Compound, Symmetry, Functional, Result
Ag1 Au1 Cl4, "C2/c, #15", r2SCAN+rVV10, hole mass along the b-axis 1.2 m_e; hole eff. mass (10° from ab-plane normal) 1.6 m_e; mh at 10° to [100] 3.9 m_e
At3 Na7 O2, "I4/mmm, #139", r2SCAN, energy separation ΔE to the next valence band 0.00 eV
Al1 Ca4 Sn3, "I4/mcm, #140", r2SCAN, reflectance at 450 nm 55 %; reflectance at 550 nm 50 %; reflectance at 633 nm 47 %; reflectance at 650 nm 46 %
ordered Sn0.25Ge0.75Cl2, "P1, #1", r2SCAN+rVV10, 3p orbital population per Cl atom (occupied states) 5.4; occupied Cl 3p band center relative to the valence band maximum -2.58 eV
KNbMoO6, P3, r2SCAN, unsigned quadrupole coupling constant (QCC) of Nb 55.2 MHz; highest nuclear quadrupole resonance frequency of niobium 9.19 MHz; electric field gradient Vzz at Mo 3.50 ×10²¹ V/m²; molybdenum electric field gradient (EFG) asymmetry parameter 0.00; unsigned quadrupole coupling constant (QCC) of Mo 1.86 MHz; highest nuclear quadrupole resonance frequency of molybdenum 0.559 MHz
HfRh3Al2, P4/mmm, r2SCAN, shear modulus μ 96.2 GPa; Young's modulus 250 GPa; Poisson's ratio 0.30; ρ 10.3 g/cm3; B 205 GPa; universal anisotropy index A^U 0.22
Cu2 Mn1 Rh1, "P4/mmm, #123", r2SCAN, largest sphere-integrated spin magnetic moment 3.89 μB
KLiTiTe3, P21/m, r2SCAN+rVV10, volume per atom 28.9 Å^3/atom